Relaxed structures from a DFT study of an ordered alloy with Hf on 1 of 16 Ru sites in Ru (P63/mmc); neutral Ru15Hf cell of symmetry P-6m2, in tension along [0001]

They can include metastable forms, forms that only their symmetry keeps from distorting, and reference structures, such as a clean host or a free molecule. Many lattices were held, and may come from another functional.

The crystal with its guest (Ru15Hf), relaxed in r2SCAN with the lattice free:
{"group": "P-6m2", "cell": {"a": 5.446, "c": 8.64}, "sites": [["Hf", "1a", 0, 0, 0], ["Ru", "1b", 0, 0, 0.5], ["Ru", "2i", "2/3", "1/3", 0.2471], ["Ru", "3j", 0.5017, 0.0033, 0], ["Ru", "3k", 0.5047, 0.0093, 0.5], ["Ru", "6n", 0.17, 0.3399, 0.258]]}

The crystal with its guest (Ru15Hf), relaxed in r2SCAN with its tensile strain held at 1% and its other strains free:
{"group": "P-6m2", "cell": {"a": 5.433, "c": 8.726}, "sites": [["Hf", "1a", 0, 0, 0], ["Ru", "1b", 0, 0, 0.5], ["Ru", "2i", "2/3", "1/3", 0.2471], ["Ru", "3j", 0.5016, 0.0032, 0], ["Ru", "3k", 0.5045, 0.0089, 0.5], ["Ru", "6n", 0.1699, 0.3399, 0.2585]]}

The crystal with its guest (Ru15Hf), relaxed in r2SCAN with its tensile strain held at 2.5% and its other strains free:
{"group": "P-6m2", "cell": {"a": 5.415, "c": 8.856}, "sites": [["Hf", "1a", 0, 0, 0], ["Ru", "1b", 0, 0, 0.5], ["Ru", "2i", "2/3", "1/3", 0.247], ["Ru", "3j", 0.5015, 0.0029, 0], ["Ru", "3k", 0.5041, 0.0082, 0.5], ["Ru", "6n", 0.1699, 0.3398, 0.2594]]}

The crystal with its guest (Ru15Hf), relaxed in r2SCAN with its tensile strain held at 5% and its other strains free:
{"group": "P-6m2", "cell": {"a": 5.389, "c": 9.072}, "sites": [["Hf", "1a", 0, 0, 0], ["Ru", "1b", 0, 0, 0.5], ["Ru", "2i", "2/3", "1/3", 0.2465], ["Ru", "3j", 0.5012, 0.0023, 0], ["Ru", "3k", 0.5035, 0.0069, 0.5], ["Ru", "6n", 0.1698, 0.3396, 0.2613]]}

The crystal with its guest (Ru15Hf), relaxed in r2SCAN with its tensile strain held at 7.5% and its other strains free:
{"group": "P-6m2", "cell": {"a": 5.364, "c": 9.288}, "sites": [["Hf", "1a", 0, 0, 0], ["Ru", "1b", 0, 0, 0.5], ["Ru", "2i", "2/3", "1/3", 0.2452], ["Ru", "3j", 0.5008, 0.0016, 0], ["Ru", "3k", 0.503, 0.006, 0.5], ["Ru", "6n", 0.1697, 0.3393, 0.2637]]}

The crystal with its guest (Ru15Hf), relaxed in r2SCAN with its tensile strain held at 10% and its other strains free:
{"group": "P-6m2", "cell": {"a": 5.341, "c": 9.504}, "sites": [["Hf", "1a", 0, 0, 0], ["Ru", "1b", 0, 0, 0.5], ["Ru", "2i", "2/3", "1/3", 0.237], ["Ru", "3j", 0.5003, 0.0006, 0], ["Ru", "3k", 0.5033, 0.0067, 0.5], ["Ru", "6n", 0.169, 0.3381, 0.2682]]}

The crystal with its guest (Ru15Hf), relaxed in r2SCAN with its tensile strain held at 15% and its other strains free:
{"group": "P-6m2", "cell": {"a": 5.292, "c": 9.936}, "sites": [["Hf", "1a", 0, 0, 0], ["Ru", "1b", 0, 0, 0.5], ["Ru", "2i", "2/3", "1/3", 0.2205], ["Ru", "3j", 0.0019, 0.5009, 0], ["Ru", "3k", 0.5049, 0.0097, 0.5], ["Ru", "6n", 0.1676, 0.3353, 0.2777]]}

The crystal with its guest (Ru15Hf), relaxed in r2SCAN with its tensile strain held at 12.5% and its other strains free:
{"group": "P-6m2", "cell": {"a": 5.316, "c": 9.72}, "sites": [["Hf", "1a", 0, 0, 0], ["Ru", "1b", 0, 0, 0.5], ["Ru", "2i", "2/3", "1/3", 0.2268], ["Ru", "3j", 0.0009, 0.5005, 0], ["Ru", "3k", 0.5038, 0.0075, 0.5], ["Ru", "6n", 0.1683, 0.3366, 0.2727]]}

The crystal with its guest (Ru15Hf), relaxed in PBEsol with the lattice free:
{"group": "P-6m2", "cell": {"a": 5.421, "c": 8.608}, "sites": [["Hf", "1e", "2/3", "1/3", 0], ["Ru", "1f", "2/3", "1/3", 0.5], ["Ru", "2h", "1/3", "2/3", 0.2474], ["Ru", "3j", 0.1681, 0.3362, 0], ["Ru", "3k", 0.1709, 0.3418, 0.5], ["Ru", "6n", 0.3271, 0.1635, 0.2578]]}

The crystal with its guest (Ru15Hf), relaxed in PBEsol with its tensile strain held at 1% and its other strains free:
{"group": "P-6m2", "cell": {"a": 5.408, "c": 8.695}, "sites": [["Hf", "1a", 0, 0, 0], ["Ru", "1b", 0, 0, 0.5], ["Ru", "2i", "2/3", "1/3", 0.2473], ["Ru", "3j", 0.5014, 0.0028, 0], ["Ru", "3k", 0.504, 0.008, 0.5], ["Ru", "6n", 0.1698, 0.3395, 0.2583]]}

The crystal with its guest (Ru15Hf), relaxed in PBEsol with its tensile strain held at 2.5% and its other strains free:
{"group": "P-6m2", "cell": {"a": 5.39, "c": 8.824}, "sites": [["Hf", "1a", 0, 0, 0], ["Ru", "1b", 0, 0, 0.5], ["Ru", "2i", "2/3", "1/3", 0.2473], ["Ru", "3j", 0.5013, 0.0026, 0], ["Ru", "3k", 0.5037, 0.0074, 0.5], ["Ru", "6n", 0.1697, 0.3393, 0.2592]]}

The crystal with its guest (Ru15Hf), relaxed in PBEsol with its tensile strain held at 5% and its other strains free:
{"group": "P-6m2", "cell": {"a": 5.364, "c": 9.039}, "sites": [["Hf", "1a", 0, 0, 0], ["Ru", "1b", 0, 0, 0.5], ["Ru", "2i", "2/3", "1/3", 0.2469], ["Ru", "3j", 0.5011, 0.0022, 0], ["Ru", "3k", 0.5032, 0.0064, 0.5], ["Ru", "6n", 0.1695, 0.3391, 0.2609]]}

The crystal with its guest (Ru15Hf), relaxed in PBEsol with its tensile strain held at 7.5% and its other strains free:
{"group": "P-6m2", "cell": {"a": 5.342, "c": 9.254}, "sites": [["Hf", "1a", 0, 0, 0], ["Ru", "1b", 0, 0, 0.5], ["Ru", "2i", "2/3", "1/3", 0.2456], ["Ru", "3j", 0.5008, 0.0015, 0], ["Ru", "3k", 0.5027, 0.0054, 0.5], ["Ru", "6n", 0.1694, 0.3388, 0.2634]]}

The crystal with its guest (Ru15Hf), relaxed in PBEsol with its tensile strain held at 10% and its other strains free:
{"group": "P-6m2", "cell": {"a": 5.319, "c": 9.469}, "sites": [["Hf", "1a", 0, 0, 0], ["Ru", "1b", 0, 0, 0.5], ["Ru", "2i", "2/3", "1/3", 0.2396], ["Ru", "3j", 0.5004, 0.0008, 0], ["Ru", "3k", 0.5027, 0.0054, 0.5], ["Ru", "6n", 0.1689, 0.3378, 0.2674]]}

The crystal with its guest (Ru15Hf), relaxed in PBEsol with its tensile strain held at 15% and its other strains free:
{"group": "P-6m2", "cell": {"a": 5.269, "c": 9.9}, "sites": [["Hf", "1a", 0, 0, 0], ["Ru", "1b", 0, 0, 0.5], ["Ru", "2i", "2/3", "1/3", 0.2223], ["Ru", "3j", 0.0016, 0.5008, 0], ["Ru", "3k", 0.5031, 0.0062, 0.5], ["Ru", "6n", 0.1678, 0.3355, 0.2754]]}

The crystal with its guest (Ru15Hf), relaxed in PBEsol with its tensile strain held at 17.5% and its other strains free:
{"group": "P-6m2", "cell": {"a": 5.247, "c": 10.115}, "sites": [["Hf", "1a", 0, 0, 0], ["Ru", "1b", 0, 0, 0.5], ["Ru", "2i", "2/3", "1/3", 0.2173], ["Ru", "3j", 0.002, 0.501, 0], ["Ru", "3k", 0.5046, 0.0092, 0.5], ["Ru", "6n", 0.167, 0.334, 0.2803]]}

The crystal with its guest (Ru15Hf), relaxed in PBEsol with its tensile strain held at 12.5% and its other strains free:
{"group": "P-6m2", "cell": {"a": 5.294, "c": 9.685}, "sites": [["Hf", "1a", 0, 0, 0], ["Ru", "1b", 0, 0, 0.5], ["Ru", "2i", "2/3", "1/3", 0.2291], ["Ru", "3j", 0.0006, 0.5003, 0], ["Ru", "3k", 0.5028, 0.0056, 0.5], ["Ru", "6n", 0.1683, 0.3366, 0.2714]]}

The crystal with its guest (Ru15Hf), relaxed in RPBE with the lattice free:
{"group": "P-6m2", "cell": {"a": 5.511, "c": 8.745}, "sites": [["Hf", "1a", 0, 0, 0], ["Ru", "1b", 0, 0, 0.5], ["Ru", "2i", "2/3", "1/3", 0.2471], ["Ru", "3j", 0.5016, 0.0033, 0], ["Ru", "3k", 0.5046, 0.0093, 0.5], ["Ru", "6n", 0.1701, 0.3401, 0.2582]]}

The crystal with its guest (Ru15Hf), relaxed in RPBE with its tensile strain held at 1% and its other strains free:
{"group": "P-6m2", "cell": {"a": 5.498, "c": 8.832}, "sites": [["Hf", "1e", "2/3", "1/3", 0], ["Ru", "1f", "2/3", "1/3", 0.5], ["Ru", "2h", "1/3", "2/3", 0.2471], ["Ru", "3j", 0.1683, 0.3365, 0], ["Ru", "3k", 0.1711, 0.3422, 0.5], ["Ru", "6n", 0.3266, 0.1633, 0.2587]]}

The crystal with its guest (Ru15Hf), relaxed in RPBE with its tensile strain held at 2.5% and its other strains free:
{"group": "P-6m2", "cell": {"a": 5.48, "c": 8.963}, "sites": [["Hf", "1a", 0, 0, 0], ["Ru", "1b", 0, 0, 0.5], ["Ru", "2i", "2/3", "1/3", 0.247], ["Ru", "3j", 0.5015, 0.0029, 0], ["Ru", "3k", 0.5041, 0.0081, 0.5], ["Ru", "6n", 0.1699, 0.3399, 0.2596]]}

The crystal with its guest (Ru15Hf), relaxed in RPBE with its tensile strain held at 5% and its other strains free:
{"group": "P-6m2", "cell": {"a": 5.454, "c": 9.182}, "sites": [["Hf", "1a", 0, 0, 0], ["Ru", "1b", 0, 0, 0.5], ["Ru", "2i", "2/3", "1/3", 0.2464], ["Ru", "3j", 0.5012, 0.0024, 0], ["Ru", "3k", 0.5035, 0.007, 0.5], ["Ru", "6n", 0.1697, 0.3395, 0.2615]]}

The crystal with its guest (Ru15Hf), relaxed in RPBE with its tensile strain held at 7.5% and its other strains free:
{"group": "P-6m2", "cell": {"a": 5.43, "c": 9.401}, "sites": [["Hf", "1a", 0, 0, 0], ["Ru", "1b", 0, 0, 0.5], ["Ru", "2i", "2/3", "1/3", 0.2446], ["Ru", "3j", 0.5008, 0.0016, 0], ["Ru", "3k", 0.5032, 0.0064, 0.5], ["Ru", "6n", 0.1695, 0.3391, 0.2643]]}

The crystal with its guest (Ru15Hf), relaxed in RPBE with its tensile strain held at 10% and its other strains free:
{"group": "P-6m2", "cell": {"a": 5.407, "c": 9.619}, "sites": [["Hf", "1a", 0, 0, 0], ["Ru", "1b", 0, 0, 0.5], ["Ru", "2i", "2/3", "1/3", 0.238], ["Ru", "3j", 0.5003, 0.0007, 0], ["Ru", "3k", 0.5033, 0.0066, 0.5], ["Ru", "6n", 0.1691, 0.3381, 0.2687]]}

The crystal with its guest (Ru15Hf), relaxed in RPBE with its tensile strain held at 15% and its other strains free:
{"group": "P-6m2", "cell": {"a": 5.359, "c": 10.056}, "sites": [["Hf", "1a", 0, 0, 0], ["Ru", "1b", 0, 0, 0.5], ["Ru", "2i", "2/3", "1/3", 0.2212], ["Ru", "3j", 0.0017, 0.5008, 0], ["Ru", "3k", 0.5041, 0.0081, 0.5], ["Ru", "6n", 0.1674, 0.3349, 0.2769]]}

The crystal with its guest (Ru15Hf), relaxed in RPBE with its tensile strain held at 17.5% and its other strains free:
{"group": "P-6m2", "cell": {"a": 5.336, "c": 10.275}, "sites": [["Hf", "1a", 0, 0, 0], ["Ru", "1b", 0, 0, 0.5], ["Ru", "2i", "2/3", "1/3", 0.2161], ["Ru", "3j", 0.0023, 0.5012, 0], ["Ru", "3k", 0.5055, 0.0109, 0.5], ["Ru", "6n", 0.1667, 0.3334, 0.2818]]}

The crystal with its guest (Ru15Hf), relaxed in RPBE with its tensile strain held at 12.5% and its other strains free:
{"group": "P-6m2", "cell": {"a": 5.383, "c": 9.838}, "sites": [["Hf", "1e", "2/3", "1/3", 0], ["Ru", "1f", "2/3", "1/3", 0.5], ["Ru", "2h", "1/3", "2/3", 0.2276], ["Ru", "3j", 0.1663, 0.3326, 0], ["Ru", "3k", 0.1701, 0.3403, 0.5], ["Ru", "6n", 0.3304, 0.1652, 0.2727]]}
